Calculated properties

MgIn₂Se₄ [Imma] / r²SCAN+rVV10 / mh* along the heaviest direction 1.20 mₑ / energy separation to the next band at the valence band maximum 0.41 eV / closest approach in energy of the next band to the lowest conduction band in the vicinity of the CBM 0.51 eV / closest approach in energy of the top valence band to the next lower band around the VBM 0.00 eV / max(⟨me*⟩, ⟨mh*⟩) 1.04 mₑ
AgZnPS₄ [I4̄] / PBE / mh* along the heaviest direction 1.40 mₑ / density of states effective mass of holes mdh 1.99 mₑ / energy separation to the next band at the valence band maximum 0.39 eV / closest approach in energy of the top valence band to the next lower band around the VBM 0.30 eV
KMnP [P4/nmm] / r²SCAN (remark: or more) / mh* along the heaviest direction 50 mₑ
Li₁₀AuN₃ [Pmmm] / r²SCAN+rVV10 / mh* along the heaviest direction 3.04 mₑ / energy separation to the next band at the valence band maximum 0.14 eV / closest approach in energy of the next band to the lowest conduction band in the vicinity of the CBM 0.91 eV / closest approach in energy of the top valence band to the next lower band around the VBM 0.00 eV / max(⟨me*⟩, ⟨mh*⟩) 1.24 mₑ / electron vs. hole anisotropy contrast 42.1